We ran HSE06 on Ti2Si5C7 (#160) (biaxially strained by -1.5% in the (0001) plane) and found that its theoretical minimum vertical band gap is 1.813 eV.
When In2GaAlP4 (#160) is calculated with r2SCAN, the cell volume per atom is 23.0 Å3/atom.